First-principles data

compound & space group & system & functional & remark & result \\
\hline
baddeleyite-type HfO$_2$ & - & Hf-site Ti complexed with Hf-site Zr, charge +1, spin 1/2, about C1 symmetry, nucleus: Zr with 7 O at 2.03 to 2.24 Å, part of the defect, 2.24 Å from the atom with the most spin & PBEsol on HSE06 geometries & - & net spin on the atom (in its Voronoi cell) -0.010 electrons \\
C on O's site near the interface of amorphous Al2O3 on bixbyite In2O3(001) & - & 6.2 Å into the bixbyite In2O3 from interface 1 & DFT-HSE06 & one site in one model; a metastable level; a nearby site is lower; a lower state of another sort isn't counted; includes a wider rearrangement of the stack; an unsure charge correction; this method missed its lab check & transition level above valence band of bixbyite In2O3 (+4/+3) 2.47 eV \\
ZrN & #225 & He diffusing interstitially & RPBE on rescaled r2SCAN geometries & not checked against measurements & migration barrier for diffusion in three dimensions (without zero-point energy) 0.93 eV; migration barrier for diffusion in three dimensions (with zero-point energy from r2SCAN) 0.92 eV \\
amorphous indium gallium zinc oxide with an atomic ratio of In:Ga:Zn = 1:1:2 & - & Zn atom (bonded to 4 O; to 5 O without the defect; 2.70 Å from the defect) at an O vacancy holding one H (charge +1; as H on metal; the missing O was bonded to 2 In and 2 Zn; nearest metals Zn at 1.7 Å, In at 2.2 Å, In at 2.5 Å, Zn at 2.7 Å and Ga at 3.2 Å) & DFT-r2SCAN & such values missed their lab check; a learned potential made the glass & quadrupole coupling C_Q of ⁶⁷Zn 19.5 MHz; field-gradient asymmetry η 0.61 \\
amorphous SiO$_2$ with 4.1 OH/nm² & - & reaction O-H* + O-SbCl2* → (O)2SbCl* + HCl (later ligand exchange; following O-H* + SbCl3 → O-SbCl2* + HCl; the grafted Sb is bonded to one O of the surface), 1.45 nm² slab cell & ωB97M-V//r2SCAN+rVV10 with a CCSD(T) cluster correction & r2SCAN+rVV10 missed its lab check on barriers; one patch of a glass that a learned potential made & activation barrier (largest rise from a minimum to a saddle) 0.95 eV; reverse barrier (largest rise from a minimum to a saddle) 0.65 eV \\
otherwise unpassivated GaSb(110) surface & - & reaction C2H5* + H* → C2H6(g) (recombinative desorption) at two bonded surface atoms (Ga-C2H5 and Sb-H), 1.58 nm² slab cell & HSE06-D3(BJ)//r2SCAN+rVV10 & r2SCAN+rVV10 missed its lab check on barriers & activation barrier 1.36 eV; reverse barrier (from the adsorbed products) 1.92 eV \\
c-In$_2$O$_3$ & - & O-site Te, spin-polarized, total moment 1 μB at charge state +3 and 0 μB at charge state +2, not the lowest-energy structure but a metastable one at charge state +3 & DD-r2SCAN & it has rearranged away from the named sites; one charge is never the lowest (negative U); one vibration describes it poorly; such values missed their lab check & Huang Rhys factor (charge +3, from the geometry of charge +2) 55; effective phonon energy (charge +3, along the +3/+2 configuration coordinate) 15 meV; Huang Rhys factor (charge +2, from the geometry of charge +3) 82; effective phonon energy (charge +2, along the +3/+2 configuration coordinate) 11 meV; emission width at 0 K (electron capture at charge +3) 0.35 eV \\
HfZrO$_4$ & #7 & Hf-site Mg complexed with a H interstitial defect, spin-polarized, total moment 1 μB at charge state 0 and 0 μB at charge state -1, not the lowest-energy structure but a metastable one at charge state -1 & DD-r2SCAN & one charge is never the lowest (negative U); such values missed their lab check & effective phonon energy (charge 0, along the 0/-1 configuration coordinate) 33 meV; relaxation energy (charge -1, from the geometry of charge 0) 1.51 eV; Huang Rhys factor (charge -1, from the geometry of charge 0) 35; effective phonon energy (charge -1, along the 0/-1 configuration coordinate) 39 meV; emission width at 0 K (electron capture at charge 0) 0.60 eV \\
m-ZrO$_2$ & - & O-site N complexed with Zr-site Y, charge +3, at a 3-fold site of O, C1 symmetry, local vibrational mode: the highest of 2 & DFT-r2SCAN & its lab check passed, but had no case like this & isotope shift of the harmonic wavenumber (¹⁵N in place of ¹⁴N at the defect's N) -22.7 cm-1 \\
BN & #216 & Mo interstitial defect, 1 × 10²⁰ neutral defects per cubic centimeter & r2SCAN + T-matrix and Boltzmann transport & this method missed its lab check & lattice thermal conductivity at 300 K (free paths limited by boundaries to 20 nm) 42.2 W/(m K); lattice thermal conductivity at 300 K (free paths limited by boundaries to 100 nm) 75.3 W/(m K); lattice thermal conductivity at 300 K (free paths limited by boundaries to 1000 nm) 104 W/(m K) \\
TaC & Fm-3m & dissolved Be, rich limits set by the pure elements or spontaneous vacancies, ignoring other compounds & RPBE on r2SCAN geometries & the same calculation in r2SCAN missed its lab check & equilibrium activation energy of diffusion by C vacancies, from its most stable site (Ta-rich) 2.59 eV; equilibrium activation energy of diffusion by C vacancies, from its most stable site (C-rich) 3.43 eV \\
TaF$_5$/TaSi$_2$(10$\bar{1}$2) (Si termination, CH$_3$ precoverage 6.5 nm⁻²) & - & simulation cell of 1.53 nm² in the surface plane & RPBE//rev-vdW-DF2 & the same calculation in rev-vdW-DF2 missed its lab check on clean surfaces; the surface itself rearranges; it binds differently on the clean surface & change in adsorption energy from the clean surface (positive if weaker) 0.24 eV \\